Calculated properties

wurtzite GaN (P63mc), H on N's site
functional: G0W0 from r2SCAN + r2SCAN relaxation energies
remark: the host's gap may be too narrow; not converged with the cell's size; not checked against measurements
(2+/0) charge transition level above the VBM: 2.35 eV

aqueous [Ce(C2H5NO2)(OH)(H2O)5]³⁺, dodecahedral, singlet, ligand bound by 2 carboxyl O, protonated at amine N; ligand, in any protonation state: glycinate
functional: B3LYP-D4/C-PCM with 12 explicit outer waters
average Ce–O(carboxyl) bond length: 2.569 angstrom
Ce–O(H) bond length (avg.): 2.041 angstrom
average cerium–water bond length: 2.476 angstrom
number of solute–H···OH₂ hydrogen bonds to the outer waters: 14
nHB accepted from outer-shell waters: 4

loss of one H atom from adsorbed CH3C(CH3)NH to the surface, forming CH3C(CH3)N* and H*, on Si-terminated Mo3Si(110)
functional: harmonic transition-state theory on RPBE//rev-vdW-DF2
decadic logarithm of the forward rate coefficient in s⁻¹ at 200 °C: 5.9
decadic logarithm of the forward rate coefficient in s⁻¹ at 300 °C: 7.5
decadic logarithm of the forward rate coefficient in s⁻¹ at 400 °C: 8.6
log10 kb (s⁻¹ per site, unit coverages) at 300 °C: 3.7
log10 of the reaction probability per gas-surface collision at 300 °C: -9.4

bare Ru(0001), reaction Hf(NMe2)4 → Hf(NMe2)3* + NMe2* (Hf(NMe2)4 = tetrakis(dimethylamido)hafnium) at a full inhibitor layer of acetylacetone (enol) (bound by Hacac → C5H7O2* + ½ H2; 2.5 per nm²), less one molecule per cell,, 1.57 nm² cell
functional: rev-vdW-DF2//r2SCAN+rVV10
remark: not checked against measurements; other bonds change too; the inhibitors move aside, over an unknown barrier
ΔEr for forming the adsorbed products from the non-interacting reactants: 0.37 eV